[r²SCAN+rVV10] MgAg2SiSe4 [I-4], (001) slab (remark: may be polar): surface energy = 0.62 J/m2
[HSE06] MoTi15AuY15O56 [R-3m]: calculated band gap = 1.85 eV
[r²SCAN] Ga2TlN3 [Cmc21]: binding energy of a hydrogen-like donor = 5.4 meV, orbital radius of a hydrogen-like donor = 89.4 Å, static permittivity that screens a point charge = 14.9
[r²SCAN+rVV10] Be4HgTe5 [I-4], (120) slab: surface energy = 0.48 J/m2
[r²SCAN] AlInCl4 [Pnma]: density = 2.64 g/cm³, energy above competing phases = -50 meV/atom, cohesive energy = 3.43 eV/atom
[r²SCAN+rVV10] In6AlAs7 [R3], (21-34) surface: surface energy = 0.73 J/m2
[r²SCAN] Al10GaZn8KS24 [P1]: hole self-trapping energy = 1.03 eV, depth of the self-trapped hole's level = 2.16 eV
[r²SCAN+rVV10] Ag2Sr2SeSF2 [P4mm]: shear modulus = 32 GPa, Young's modulus = 83 GPa
[HSE06] GaAlIr2Te8 [P2/m]: calculated band gap = 0.00 eV
[r²SCAN] Ir5Sr9O24 [R-3c]: net moment = 0.00 μB/atom
[r²SCAN] Be4Si3BC3N [P63mc]: volume = 8.7 Å³/atom
[r²SCAN] MoTaZr4C2N2 [Pmma], (001) slab: work function = 2.40 eV
[r²SCAN] AcLuGdO3N [Pnma]: density = 9.95 g/cm³, energy above competing phases = 93 meV/atom, cohesive energy = 6.71 eV/atom
[r²SCAN] CrHo2O6 [C2/c]: volume = 12.0 Å³/atom
[r²SCAN+U] Ti14Mg5Li3Si2O32 [P1]: net moment = 0.02 μB/atom
[DD-r²SCANH with spin-orbit coupling] LiBaScS3 [Cmcm]: calculated band gap = 2.86 eV